Neutral V_As (site 1 of 3) in trigonal Al4As3Bi [P3m1, No. 156] (32-site supercell) was studied in PBEsol, where its average outward displacement of the defect's nearest neighbors equals -0.377 angstrom and its max. displacement of host atoms equals 0.908 angstrom.
A two-dimensional crystal of rhombohedral InSbTe3 [R3m, No. 160] (number of layers: 1) was studied in PBEsol+D3(BJ), where its calculated minimum direct band gap equals 1.025 eV.
orthorhombic WTaN2 [Pmc2_1, No. 26] was studied in PBE, where its volume equals 11 Å³/atom.
Within r2SCAN0, monoclinic Si2GeO6 [C2, No. 5] is found to have a calculated bandgap of 7.9 eV.